CaSb<sub>2</sub>O<sub>4</sub> (I4/mmm, no. 139), on the lattice of CaIn2O4 by TASK (remark: doubtful) → hole mass (harmonic mean over directions) 1.981 m_e
CdS (P3m1) by SG4 → hole mass (harmonic mean over directions) 0.298 m_e; vs observed: CdS (P63mc): hole mass 0.8 m_e (300 K)
LaYAl2O6 (Imm2), +1.6% uniaxial strain along [100] by r²SCAN → hole mass (harmonic mean over directions) 1.652 m_e, energy relative to the unstrained cell 2.716 meV/atom, uniaxial stress, positive in tension 5.363 GPa
Ba<sub>2</sub>Sr<sub>2</sub>Se<sub>3</sub>Te (Pmmm, no. 47), -1% biaxial strain in the (001) plane by r²SCAN → hole mass (harmonic mean over directions) 0.467 m_e, energy relative to the unstrained cell 1.836 meV/atom, mean in-plane stress, positive in tension -0.792 GPa
ScAl2GaN4 (Cmmm) by LAK → hole mass (harmonic mean over directions) 0.615 m_e
6H-zinc sulfide by GLLB-SC → hole mass (harmonic mean over directions) 0.447 m_e; vs observed: ZnS (phase not stated): hole mass 0.59 m_e
Cs<sub>2</sub>Rb<sub>2</sub>AuBr<sub>2</sub>Cl (P2/m, no. 10) by GGA-PBEsol (remark: doubtful) → hole mass (harmonic mean over directions) 1.442 m_e
CdH2 (Pbcn) by GGA-PBEsol → hole mass (harmonic mean over directions) 0.389 m_e, shear modulus (Hill average) 19.91 GPa, Young's modulus (Hill average) 53.62 GPa, Poisson's ratio (Hill average) 0.346, longitudinal speed of sound in a polycrystal 3.883 km/s, transverse speed of sound in a polycrystal 1.882 km/s
Y<sub>3</sub>NbO<sub>7</sub> (Cmcm, no. 63), +0.8% biaxial strain in the (001) plane by GGA-PBEsol → hole mass (harmonic mean over directions) 2.087 m_e, energy relative to the unstrained cell 1.437 meV/atom, mean in-plane stress, positive in tension 2.209 GPa
C6H16Al2Cl4N2 (P-1), at 1.5 GPa by r²SCAN+D3(BJ) → hole mass (harmonic mean over directions) 2.566 m_e
WMo<sub>3</sub>S<sub>6</sub>Se<sub>2</sub> (Imm2, no. 44) by r²SCAN+D3(BJ) → hole mass (harmonic mean over directions) 0.760 m_e
Cd<sub>2</sub>InTaO<sub>6</sub> (R3, no. 146) by r²SCAN → hole mass (harmonic mean over directions) 3.153 m_e
Pb2CaB6O12 (R-3), -1.5% biaxial strain in the (0001) plane by rev-vdW-DF2 → hole mass (harmonic mean over directions) 1.584 m_e, energy relative to the unstrained cell 3.491 meV/atom, mean in-plane stress, positive in tension -2.903 GPa
C<sub>6</sub>H<sub>14</sub>N<sub>4</sub>O<sub>4</sub>Te<sub>2</sub> (P-1, no. 2) by HSE06+D3(BJ) (remark: doubtful) → hole mass (harmonic mean over directions) 1.438 m_e
Rb<sub>2</sub>ZnSnTe<sub>4</sub> (I-42m, no. 121), -1.5% uniaxial strain along [001] by PBEsol+U → hole mass (harmonic mean over directions) 0.673 m_e
cubic double perovskite ScPb<sub>2</sub>TaO<sub>6</sub> by GGA-PBEsol → hole mass (harmonic mean over directions) 0.453 m_e
C<sub>10</sub>H<sub>6</sub>S<sub>2</sub> (P-1, no. 2), at 0.5 GPa by rVV10 (remark: doubtful) → hole mass (harmonic mean over directions) 2.781 m_e
CaMoS<sub>4</sub> (I4<sub>1</sub>/a, no. 88) by r²SCAN → hole mass (harmonic mean over directions) 1.222 m_e
RbIn<sub>3</sub>I<sub>4</sub> (Cmmm, no. 65) by GGA-PBEsol (remark: doubtful) → hole mass (harmonic mean over directions) 0.234 m_e
BaTi2O5 (Pnma) by GGA-PBEsol → hole mass (harmonic mean over directions) 6.927 m_e
Sc<sub>6</sub>WO<sub>12</sub> (R-3, no. 148), at 4.5 GPa by AK13 → hole mass (harmonic mean over directions) 1.420 m_e
MgCd<sub>3</sub>S<sub>2</sub>Se<sub>2</sub> (R3m, no. 160) by r²SCAN → hole mass (harmonic mean over directions) 0.382 m_e, shear modulus (Hill average) 16.77 GPa, Young's modulus (Hill average) 45.70 GPa, elastic constant C11 82.77 GPa, elastic constant C12 43.49 GPa
MgCd<sub>2</sub>Hg<sub>2</sub>Te<sub>5</sub> (Imm2, no. 44) by GGA-PBEsol (remark: doubtful: the gap is so narrow that the bands may be inverted) → hole mass (harmonic mean over directions) 0.084 m_e
C<sub>2</sub>H<sub>8</sub>ClN<sub>5</sub>O (P-1, no. 2), -3% uniaxial strain along [001] by LDA → hole mass (harmonic mean over directions) 3.952 m_e
LiNbRhIn (F-43m, no. 216) by LDA → hole mass (harmonic mean over directions) 0.276 m_e
Cs2RbKCd4P4 (C2/m), +2% biaxial strain in the (010) plane, other dimensions held by r²SCAN → hole mass (harmonic mean over directions) 0.119 m_e, energy relative to the unstrained cell 4.837 meV/atom, mean in-plane stress, positive in tension 1.360 GPa
Li3GaN2 (Ia-3), -3% biaxial strain in the (110) plane, other dimensions held by r²SCAN → hole mass (harmonic mean over directions) 0.747 m_e, energy relative to the unstrained cell 15.54 meV/atom, mean in-plane stress, positive in tension -9.797 GPa
LiGaSe<sub>2</sub> (lithium gallium selenide) (P-4m2, no. 115) by r²SCAN+D4 (remark: doubtful) → hole mass (harmonic mean over directions) 0.519 m_e
Ba<sub>2</sub>BiI (R-3m, no. 166) by r²SCAN+rVV10 → hole mass (harmonic mean over directions) 0.575 m_e
YAl6BN8 (P3m1) by GGA-PBEsol → hole mass (harmonic mean over directions) 1.178 m_e
TiSiO<sub>4</sub> (titanium orthosilicate) (F-43m, no. 216) by GGA-PBEsol (remark: doubtful) → hole mass (harmonic mean over directions) 1.658 m_e
NaNbO3 (Pm-3m) by v2-sregTM (remark: doubtful) → hole mass (harmonic mean over directions) 1.596 m_e